Within PBEsol, Pt5NiZn4 in P4/mmm is found to have a reflectivity R(λ = 589 nm) of 62.00 %, a refractive index at 589 nm of 2.409, an extinction coefficient κ (λ = 589 nm) of 3.706, a refractive index at 193 nm of 1.701 and an extinction coefficient κ (λ = 193 nm) of 1.814.
AlB5N5As in P-6m2 was studied in r²SCAN+rVV10, where its reflectivity R(λ = 589 nm) equals 18.32 %, its refractive index at 589 nm equals 2.372, its extinction coefficient κ (λ = 589 nm) equals 0.495, its refractive index at 193 nm equals 1.751 and its extinction coefficient κ (λ = 193 nm) equals 0.660.
Within r²SCAN, SnGeIn4Se8 in R3m is found to have a reflectivity R(λ = 589 nm) of 28.87 %, a refractive index at 589 nm of 3.143, an extinction coefficient κ (λ = 589 nm) of 0.716, a refractive index at 193 nm of 1.533 and an extinction coefficient κ (λ = 193 nm) of 2.147.
TaCoSi in P4/nmm was studied in PBEsol, where its reflectivity R(λ = 589 nm) equals 45.25 %, its refractive index at 589 nm equals 3.415, its extinction coefficient κ (λ = 589 nm) equals 2.336, its refractive index at 193 nm equals 1.328 and its extinction coefficient κ (λ = 193 nm) equals 2.647.
Ga4NP3 in P3m1 was studied in r²SCAN, where its reflectivity R(λ = 589 nm) equals 27.51 %, its refractive index at 589 nm equals 3.196, its extinction coefficient κ (λ = 589 nm) equals 0.178, its refractive index at 193 nm equals 1.874 and its extinction coefficient κ (λ = 193 nm) equals 2.775.
Nb2RuPt3Si4 in P-4m2 (at 15 GPa) was studied in PBEsol, where its reflectivity R(λ = 589 nm) equals 53.13 %, its refractive index at 589 nm equals 3.964, its extinction coefficient κ (λ = 589 nm) equals 3.031, its refractive index at 193 nm equals 1.974 and its extinction coefficient κ (λ = 193 nm) equals 2.165.
Within r²SCAN+rVV10, GeSe in I4/mmm is found to have a reflectivity R(λ = 589 nm) of 71.75 %, an extinction coefficient κ (λ = 589 nm) of 5.995, a refractive index at 193 nm of 0.758 and an extinction coefficient κ (λ = 193 nm) of 1.314. In the lab, GeSe (Pnma) shows a refractive index of 4.25 (at 589 nm).
CsInBiH in P3m1 was studied in MS-PBEl, where its reflectivity R(λ = 589 nm) equals 35.62 %, its refractive index at 589 nm equals 3.593, its extinction coefficient κ (λ = 589 nm) equals 1.108, its refractive index at 193 nm equals 0.634 and its extinction coefficient κ (λ = 193 nm) equals 1.464.
NaLi2MoO4 in P-42_1m was studied in r²SCAN-L, where its reflectivity R(λ = 589 nm) equals 25.34 %, its refractive index at 589 nm equals 2.901, its extinction coefficient κ (λ = 589 nm) equals 0.569, its refractive index at 193 nm equals 1.609 and its extinction coefficient κ (λ = 193 nm) equals 1.286.
Within r²SCAN, MnNiZn6 in I4/mmm (at 3 GPa) is found to have a reflectivity R(λ = 589 nm) of 54.37 %, a refractive index at 589 nm of 2.461, an extinction coefficient κ (λ = 589 nm) of 3.097, a refractive index at 193 nm of 0.935 and an extinction coefficient κ (λ = 193 nm) of 2.208.
La2Pt4InSi3 in P-4m2 was studied in PBEsol, where its reflectivity R(λ = 589 nm) equals 44.83 %, its refractive index at 589 nm equals 2.642, its extinction coefficient κ (λ = 589 nm) equals 2.427, its refractive index at 193 nm equals 1.809 and its extinction coefficient κ (λ = 193 nm) equals 2.147.
Within r²SCAN, ZrRuSi in P-62m (+4.5% uniaxial strain along [11-20], other dimensions held) (remark: doubtful: the k-mesh, or the interpolation on it, may be too coarse) is found to have a reflectivity R(λ = 589 nm) of 53.28 %, a refractive index at 589 nm of 4.124 and an extinction coefficient κ (λ = 589 nm) of 3.009.
Within r²SCAN, NbCu3 in Fm-3m is found to have a reflectivity R(λ = 589 nm) of 55.50 %, a refractive index at 589 nm of 2.943, an extinction coefficient κ (λ = 589 nm) of 3.302, a refractive index at 193 nm of 1.714 and an extinction coefficient κ (λ = 193 nm) of 2.248.
Within PBEsol, Hg5Al2 in I4/mmm (at 2.5 GPa) is found to have a reflectivity R(λ = 589 nm) of 88.22 %, a refractive index at 589 nm of 1.233, an extinction coefficient κ (λ = 589 nm) of 6.074, a refractive index at 193 nm of 0.428 and an extinction coefficient κ (λ = 193 nm) of 1.343.
TaRu in P4/mmm (+1% biaxial strain in the (100) plane) was studied in TM, where its reflectivity R(λ = 589 nm) equals 51.34 %, its refractive index at 589 nm equals 4.241, its extinction coefficient κ (λ = 589 nm) equals 2.719, its refractive index at 193 nm equals 1.225 and its extinction coefficient κ (λ = 193 nm) equals 3.172.
Within PBEsol, PdCo3GeSi3 in R3 is found to have a reflectivity R(λ = 589 nm) of 48.18 %, a refractive index at 589 nm of 3.358, an extinction coefficient κ (λ = 589 nm) of 2.632, a refractive index at 193 nm of 2.013 and an extinction coefficient κ (λ = 193 nm) of 2.742.